{"compound": "CdZnGeO4", "space_group": "I2_12_12_1", "method": "DFT (r2SCAN)", "lattice constant a [angstrom]": 6.927, "b-axis length [angstrom]": 7.023, "unit cell dimension c [angstrom]": 7.583}
{"compound": "SrRuO3", "space_group": "I4/mcm", "system": "palladium dopant on a ruthenium site (Pd(Ru)), 1/8 substitution", "method": "DFT (r2SCAN)", "lattice constant a [angstrom]": 5.495, "unit cell dimension c [angstrom]": 8.106, "mean distance between the dopant and its 6 nearest neighbours [angstrom]": 2.088, "relative change in volume per atom [%]": 0.893}
{"compound": "ordered Ta1.5Nb0.5CN", "space_group": "P3m1", "method": "DFT (r2SCAN)", "lattice constant a [angstrom]": 3.259, "unit cell dimension c [angstrom]": 11.77}
{"compound": "In3GaAs4", "space_group": "Pmm2", "system": "Pb substituting for In (site 2 of 2), 1 in 12", "method": "DFT (r2SCAN)", "lattice constant a [angstrom]": 4.246, "b-axis length [angstrom]": 8.554, "unit cell dimension c [angstrom]": 6.029, "mean distance between the dopant and its 4 nearest neighbours [angstrom]": 2.788, "relative change in volume per atom [%]": 1.520}
{"compound": "FeCo2PdN", "space_group": "P2/m", "system": "sulfur dopant on a nitrogen site (S(N)), 1/6 substitution", "method": "DFT (PBEsol)", "lattice constant a [angstrom]": 3.784, "b-axis length [angstrom]": 3.791, "unit cell dimension c [angstrom]": 3.851, "mean distance between the dopant and its 6 nearest neighbours [angstrom]": 2.062, "relative change in volume per atom [%]": 3.974}
{"compound": "double perovskite Ba2NiOsO6", "system": "yttrium dopant on a barium site (Y(Ba)), 1/8 substitution", "method": "DFT (r2SCAN)", "lattice constant a [angstrom]": 8.008, "mean distance between the dopant and its 12 nearest neighbours [angstrom]": 2.741, "relative change in volume per atom [%]": -1.044}
{"compound": "FeIr2Rh", "space_group": "I4/mmm", "method": "DFT (r2SCAN)", "lattice constant a [angstrom]": 3.807, "unit cell dimension c [angstrom]": 7.542, "mass density [g/cm3]": 16.51, "mean distance to the closest neighbouring atom [angstrom]": 2.679, "minimum atomic pair distance r_min [angstrom]": 2.679}
{"compound": "BaGeP2", "space_group": "I-42d", "method": "DFT (r2SCAN)", "lattice constant a [angstrom]": 7.214, "unit cell dimension c [angstrom]": 7.991}